Computed values

Within TPSS, the (010) surface of MgZn3S3Se [Cm] (9.7 Å film) is found to have an E_vac − E_VBM of 6.12 eV.
Cs substituting for Rb in vacancy-ordered double perovskite Rb2PtCl6 [Fm-3m] (1 in 8) was studied in PBE0@PBE, where its calculated maximum bandgap in the neighbourhood of the Fermi energy equals 4.040 eV and its calculated HOMO-LUMO gap equals 4.040 eV.
Within EAM (force field), FeCo2 [I4/mmm] is found to have a V/N of 11.3 A^3/atom.
The (110) surface plane of B2 nickel monoaluminide [Pm3̄m, no. 221] (film thickness 8.2 Å) was studied in revPBE, where its density of states within about 0.2 eV of the Fermi energy equals 0.524 states/eV per atom.
The (11-20) surface of NaAgClBr [R3m] (8.1 Å film) was studied in LDA, where its E_vac − E_VBM equals 5.74 eV.
Within revPBE+D3(BJ), the (100) surface of Li2AgSb [Cmcm] (4.0 Å film) (remark: doubtful: it includes the strain energy of another functional's geometry) is found to have a surface formation energy of 0.84 J m-2.
The (001) surface plane of tetragonal WMo₂ [I4/mmm, no. 139] (film thickness 9.4 Å) was studied in LDA, where its density of states within about 0.2 eV of the Fermi energy equals 0.952 states/eV per atom.
Within PBEsol, a neutral silicon-on-platinum antisite (SiPt) (site 4 of 4) in monoclinic ordered PtGe₀.₂₅Si₀.₇₅ [Pm, no. 6] (supercell of 32 atoms) is found to have a density of states within about 0.4 eV of the Fermi energy of 0.295 states/eV per atom.
Within PBE, a neutral zinc-site vacancy (VZn) (site 2 of 2) in triclinic MnZnO₂ [P1, no. 1] (supercell of 32 atoms) (remark: doubtful: the moment doesn't fit the electron count, so bands are partly filled on this k-mesh) is found to have a total magnetic moment per cell of 1.409 μB and a largest on-site spin moment of 3.756 μB.
The (112̄0) surface plane of trigonal SrCdAlSi₂ [P3m1, no. 156] (film thickness 4.3 Å) was studied in PBE, where its density of states within about 0.2 eV of the Fermi energy equals 1.046 states/eV per atom.
Within PBE, an indium-on-hafnium substitution (InHf) in trigonal hafnium ditelluride [P3̄m1, no. 164] (substituted fraction x = 1/9) (remark: doubtful: it includes the strain energy of another functional's geometry) is found to have a substitution energy E_sub of 2.40 eV.
Within LDA, the (110) surface plane of orthorhombic MnCo₂Ni [Pmm2, no. 25] (film thickness 8.2 Å) (remark: doubtful: it includes the strain energy of another functional's geometry) is found to have a surface formation energy of 2.91 J m-2.